Computed values

Crystal; Symmetry; System; Functional; Remark; Electron affinity χ [eV]; experimental value
MoS2; -; neutral S vacancy in a sheet, under +1.2% of biaxial strain in its plane, 36-atom cell; DFT (LDA); -; 4.98; -
BiSbS₃; Cm; two-dimensional (2D) nanosheet, 2-layer; PBEsol+D3; doubtful; 5.02; -
GeSb2Se2Te2; -; sheet; DFT-PBEsol; doubtful; 5.42; -
(001)-oriented α-cristobalite silica surface; -; thickness t = 10.6 Å; DFT-PBE; -; 4.45; SiO2 (phase not stated): electron affinity 0.9 eV
BiSb5Se2Te7; Cm; sheet, 1 layer; HSE06@PBE; doubtful; 4.29; -
SnSSe; P3m1; sheet, 2 layers; BLYP+D3; -; 5.38; -
MgZnPI; P3m1; (11-20) surface, 8.5 Å film; DFT-PBE; -; 3.91; -
(001)-oriented ordered Sc₀.₅In₀.₅N surface; I4₁/amd; thickness t = 9.1 Å; DFT-PBEsol; -; 3.62; -